Calculated properties

formula & space group & method & formation energy per atom [eV per atom] \\
\hline
HgZnO2 & P-4m2 & optB86b-vdW & -0.88 \\
titanium copper phosphide TiCu2P2 & #164 & DFT (r2SCAN) & -0.60 \\
LaAcRu4 intermetallic & #216 & DFT (r2SCAN) & -0.01 \\
Y3H4Cl2 & P-3m1 & DFT-PBE & -1.22 \\
strontium palladium hydride SrPdH2 & #123 & DFT (r2SCAN) & -0.58 \\
ZnAl intermetallic & #194 & DFT (r2SCAN) & 0.03 \\
Tm2Cd2Zn15 intermetallic & #166 & DFT (r2SCAN) & -0.23 \\
LuTiO3Cl & #12 & DFT (r2SCAN) & -3.37 \\